DFT (r2SCAN) predicts that CaTi2O2(AsO4)2 (Fdd2) has a net spin moment of 0.0 μB per atom. r²SCAN+rVV10 gives Bi1 K1 Na4 O5 (C2/m) a net spin moment of 0.0 μB per atom. DFT (PBE) predicts that Mn2 P2 Sr1 (P-3m1) has a net spin moment of 0.0 μB per atom. DFT (r2SCAN) gives TaBe2C2 (I4/mmm) a net spin moment of 0.0 μB per atom. PBE+U predicts that Mn3 Na1 O4 (Pm-3m) has a net spin moment of 0.6 μB per atom. r²SCAN+rVV10 gives Rb1 S5 Sb1 Y2 (P3) a net spin moment of 0.0 μB per atom. r²SCAN+rVV10 gives Br4 Nb1 (C2/m) a net spin moment of 0.0 μB per atom. r²SCAN+rVV10 gives Ba3Ge2O4Te3 (R3m) a net spin moment of 0.0 μB per atom.